Computed values

| crystal | system | theory | remark | E_B vs. free NH radical, positive if bound, constant charge +1 [eV] | E_B vs. free NH radical, positive if bound, constant charge 0 [eV] |
|---|---|---|---|---|---|
| V_O+NH near the interface of amorphous Al₂O₃ on amorphous InGaZnO₄ | 1.5 Å into the amorphous InGaZnO4 from interface 1 | HSE06 | one site in one model; the carrier is trapped on other atoms nearby; not checked against measurements | 3.09 | 4.58 |